DFT results

With LAK on r2SCAN geometries, we obtain for β-Ga2O3 (C2/m) with Nb on 2.5% of the Ga sites (9.5×10²⁰ cm⁻³) (periodic array of neutral dopants, site beside 6 O, at the undoped r2SCAN lattice, site symmetry m, no spin-orbit coupling) (remark: not checked against measurements; dopant states pin the Fermi level, so the carrier count is an estimate) a Nb character at the bottom of the conduction band of 2.8 % and an E_c(minority spin) − E_c(majority spin) of -0.005 eV.